DFT results

## TaNb₄W (space group C2/m)
PET-MAD-S 1.6 (machine-learned potential) results
volume per atom: 17.8 Å3/atom

## Ga₇N₃As₄ (space group R3)
PET-OMat-S (machine-learned potential) results
bulk modulus K: 88 GPa

## Hg₄SSeTe₂ (space group P3m1)
PBEsol results
minimum optical phonon frequency ω_min at the Γ point (imaginary modes negative): 16.47 cm^-1

## Rb₃MoO₃F₃ (space group R3)
r2SCAN results
volume per atom: 19.0 Å3/atom